Calculated properties

calcium titanium tantalum nitride Ca$_4$Ti$_2$Ta$_3$N$_9$ (P-3m1) by a learned potential, on a structure that the potential relaxed and DFT didn't -> volume by a learned potential, on a structure that it relaxed and DFT didn't 11.52 Å³ per atom, formation energy by a learned potential, on a structure that it relaxed and DFT didn't -1.396 eV per atom, energy above rivals by a learned potential, on a structure that it relaxed and DFT didn't 31 meV per atom
calcium scandium nitride Ca$_4$Sc$_3$N$_5$ (R-3m) by r²SCAN+rVV10, harmonic -> lowest optical phonon at Γ (negative if imaginary) by r2SCAN 13 cm⁻¹, highest phonon at Γ without the LO shift by r2SCAN 608 cm⁻¹, lowest phonon among the waves that double the cell (negative if imaginary) by r2SCAN 8 cm⁻¹, most imaginary phonon (negative, or 0 if there is none) by r2SCAN 0 cm⁻¹, top of the phonon spectrum by r2SCAN 608 cm⁻¹, mean phonon frequency by r2SCAN 313 cm⁻¹
Sr3ON4 (I4/mmm), (310) surface by r²SCAN+rVV10 -> surface energy 0.86 J/m2
Fe$_8$Co$_7$Ni intermetallic (Pm-3m) by DFT-r2SCAN -> largest atomic moment 3.10 μB, magnetisation 2.41 T, size of the spin polarisation at Fermi level 52 %, lead of parallel spins over the best other order 105 meV per magnetic atom
bismuth gold oxide BiAuO$_2$ (Pnma) by Meep, on r²SCAN with the gap of HSE06 -> wire-grid extinction ratio at 248 nm 62.8 dB, wire-grid transmittance at 248 nm 41 %
Sc3BSb (Pm-3m), spin-orbit: if heavy by Eliashberg theory (on r²SCAN's linear response, with PBEsol's spin-orbit correction) -> superconducting temperature by isotropic Eliashberg theory in r2SCAN, with any correction for spin-orbit coupling 0.0 K, superconducting temperature by anisotropic Eliashberg theory in r2SCAN, with any correction for spin-orbit coupling 0.0 K, electron-phonon coupling λ 0.26, logarithmic mean energy of the phonons that couple 22.1 meV, Sommerfeld coefficient γ in r2SCAN, with any correction for spin-orbit coupling 7.80 mJ/(mol K²), product of λ and the phonons' mean square energy in r2SCAN, with any correction for spin-orbit coupling 209 meV²
PbBiFeTiO6 (R3), (10-14) surface by r²SCAN+U -> surface energy 0.99 J/m2
SrCaAlGeO$_6$ (3 1 1) surface (F-43m) by r²SCAN+rVV10 -> surface energy 1.43 J/m2
Ti2O3 (Pbcn) by r²SCAN+U with independent particles and r²SCAN+U's gap -> spread of the onset of absorption between polarisations 0.04 eV, electronic permittivity by independent particles 6.39, absorption coefficient at 589 nm 11.57 per μm, limiting solar efficiency of a film 30 nm thick 12.1 %; vs lab value: Ti2O3 (R-3c): electronic permittivity 31.2 (in the basal plane, IR reflectance oscillator fit)
copper chromium telluride CuCr$_2$Te$_4$ (Fd-3m) by phonons alone in PBEsol, with the spins held in order, at 300 K -> phonon-limited resistivity at 300 K 59.05 μΩ cm, phonon-limited mean free path of electrons at 300 K 15.8 nm
Ca$_3$Lu$_2$Si$_3$O$_{12}$ (Ia-3d) by r²SCAN, averaged at 300 K, over all directions -> mean hole mass 1.80 mₑ
Ta4NiC4 (I4/m) by DFT-PBEsol -> net magnetic moment 0.00 μB/atom